Simulation summary

At the HSE06 level, Cu₂MgSnTe₄ (space group I-4, tetragonal) shows a calculated direct gap E_g^dir of 0.80 eV.